Calculated properties

Within CCSD(T)//PBE0-D3(BJ), the gas-phase reaction AsH2(iBu) → AsH + isobutane (remark: not checked against measurements; the products need a change of spin) is found to have a ΔH‡_298K for a single step of 199.0 kJ mol⁻¹.

Within DFT (PBEsol), polar orthorhombic (Pca21) HfO2 with Sc on 18.8% of the cation sites and compensating vacancies on 4.69% of the O sites (stress-free, one quasi-random Hf26Sc6O61 cell, single domain, axis 1 the long one and 3 along the polarization as counted from fluorite) (remark: not checked against measurements; the polar phase is strongly distorted; a more distorted form of the stress-free polar phase is lower) is found to have an elastic constant C11 of 316 GPa, an elastic constant C22 of 378 GPa, an elastic constant C33 of 390 GPa, an elastic constant C23 of 123 GPa, an elastic constant C13 of 91 GPa and an elastic constant C12 of 122 GPa.

the activated complex in the gas-phase conversion of Al(CH3)3 and Si(OH)(CH3)(OSiH3)2 into Al(OSi(CH3)(OSiH3)2)(CH3)2 and CH4 (singlet path; second reactant: a molecular model of a silanol beside a methyl; surface modeled: a low-k organosilicate) was studied in ωB97X-D3(BJ), where its magnitude of the imaginary wavenumber equals 1113 1/cm, its bond length d_Al–H of the additional bond between the two reacting species equals 1.81 angstrom, its Mayer bond index of the additional Al–H bond joining the two reactants equals 0.14 and its Hirshfeld group charge Q of the atoms originating from the first reactant equals -0.03 e.

Tetrakis(dimethylamido)hafnium adsorbed on a full inhibitor layer of pyridine (bound by pyridine → C5H4N* + H*; 3.8 per nm²), less one molecule per cell, on clean TiSi2(001) with the C54 structure (slab cell with a surface area of 1.57 nm²) was studied in r²SCAN+rVV10 (remark: the slab has a lower form), where its shortest hydrogen–titanium distance, from the molecule to the surface equals 3.08 angstrom, its vertical distance of the precursor's Hf above the undisturbed layer's highest heavy atom equals 2.1 angstrom and its net Bader charge of the adsorbed molecule equals 0.00 e.

Within r2SCAN meta-GGA, an In atom (bonded to 6 O; to 4 O without the defect; 3.04 Å from the defect) at interstitial H (charge -1; as a hydroxyl; nearest metals Zn at 2.3 Å, In at 2.6 Å, In at 2.7 Å, In at 3.0 Å and In at 3.0 Å) in amorphous oxide with a metal composition of In:Ga:Zn = 2:1:1 (remark: not checked against measurements; a learned potential made the glass; it may ionize in a larger cell; metals trap two of the electrons, and in HSE06 such forms are almost never as stable as charge +1; without the cell's charged background, about 0.2 eV higher per unit of positive charge; with the core hole its sign may differ) is found to have an initial-state In 1s binding energy relative to the average for indium in the defect-free film of -0.32 eV and an initial-state indium 1s core-electron binding energy minus that of the same atom without the defect of -0.52 eV.

an isolated neutral H–Lu atom pair (lowest state found, E(AB) − E(A) − E(B)) was studied in scalar-relativistic PBE0 (remark: not checked against measurements), where its pair interaction energy at an interatomic distance of 0.07 Å equals 7824.7 eV, its pair interaction energy at an interatomic distance of 0.1 Å equals 4466.2 eV, its pair interaction energy at an interatomic distance of 0.125 Å equals 3068.1 eV, its pair interaction energy at an interatomic distance of 0.15 Å equals 2210.5 eV, its pair interaction energy at an interatomic distance of 0.2 Å equals 1239.7 eV and its pair interaction energy at an interatomic distance of 0.25 Å equals 749.3 eV.

Within r²SCAN ΔSCF on r²SCAN+rVV10 geometries, an O atom (bonded to C, and to Si of the surface) of intact adsorbed butanal on dried amorphous SiO2 surface with strained, exposed Si and a free OH density of 1.4 nm⁻² (coverage = 0.69/nm2) (remark: not checked against measurements; one small patch, and a learned potential made the glass; the surface is metastable, as it has a lower form; at best metastable, as a reacted form is lower; less sure, as electrons probably drifted into a level that the hole pulls down) is found to have a core-level O 1s binding-energy shift (relative to O bonded to C in gaseous butanal) of 2.37 eV and a final-state (screening) part of the O 1s shift (relative to O bonded to C in gaseous butanal) of -1.18 eV.

interstitial H near the a-Al2O3/a-InGa3Zn2O8 interface (site in a-Al2O3 at 5.7 Å from interface no. 2, bound to 1 O in the +1 state and to 2 Al in the -1 state) was studied in r2SCAN meta-GGA (remark: one site in one model; shallow levels aren't counted), where its thermodynamically stable charge state for all Fermi levels in the gap of amorphous InGa3Zn2O8 equals 1 e.

the reaction of HCl with Si(OH)2F–OSi(OH)3 (model compound for SiO2) that cleaves the Si–O linkage in aqueous solution (3 extra explicit H2O, [preassociated etchant] = 1 M, associative mechanism) was studied in r²SCAN-D4/SMD//B3LYP-D4 (remark: this method missed its lab check), where its Gibbs free energy of association of the separated reactants into the reactant complex at 25 °C equals -5.5 kJ mol⁻¹, its relative Gibbs energy of the intermediate adduct (25 °C, separated reactants taken as zero) equals 74.6 kJ mol⁻¹, its ΔG‡(TS2) with respect to the separated reactants for Si–O bond scission at 25 °C equals 85.9 kJ mol⁻¹ and its ΔG of the product complex vs. separated reactants (25 °C) equals 59.1 kJ mol⁻¹.

Within r²SCAN molecular dynamics, the recoil ejection of Br from the surface of initially clean Cu(111) surface with Br at a coverage of 6.1 × 10¹⁴ cm⁻² (PKA: outermost Br with 3 Br–Cu bonds to the surface, E_PKA = 3.639 eV, direction: outward normal, cell: 0.66 nm², temperature: 0 K, one trajectory) is found to have a rise in potential energy 17.52 fs into the simulation of 0.53 eV, a rise in potential energy 38.69 fs into the simulation of 1.37 eV, a rise in potential energy 64.34 fs into the simulation of 2.08 eV, a rise in potential energy 90.43 fs into the simulation of 2.53 eV and a rise in potential energy 126.15 fs into the simulation of 2.78 eV.

The reaction [C4H12NSi]* + Ru(tmm)(CO)3 → [C4H12NSi]Ru(tmm)(CO)2* + CO (Ru(tmm)(CO)3 = tricarbonyl(trimethylenemethane)ruthenium) at a full inhibitor layer of bis(dimethylamino)dimethylsilane (bound by SiMe2(NMe2)2 + H* → SiC4H12N* + C2H7N; 3.1 per nm²), less one molecule per cell, on amorphous Ta2O5 with 4.7×10¹⁴ OH/cm² (surface cell area 1.27 nm², p = 10 Pa) was studied in transition-state theory on optB88-vdW//r²SCAN+rVV10 (remark: not checked against measurements; an unconfirmed saddle; one patch of a glass that a learned potential made; the slab has a lower form; with estimated vibrations), where its log10[k(250 °C)/s⁻¹] for the adsorbed precursor state reacting equals -5.2.

NH adlayer on Al-terminated Al3Ti(110) (lateral cell area: 1.4 nm²) was studied in r²SCAN+rVV10//rev-vdW-DF2 (remark: not checked against measurements; lies above a mixture of thinner and denser layers in rev-vdW-DF2), where its E_f per adsorbate at 6.4 nm⁻² (average, referenced to NH3(g) and H2(g)) equals -0.92 eV, its E_f per adsorbate at 8.6 nm⁻² (average, referenced to NH3(g) and H2(g)) equals -0.86 eV and its E_f per adsorbate at 10.7 nm⁻² (average, referenced to NH3(g) and H2(g)) equals -0.85 eV.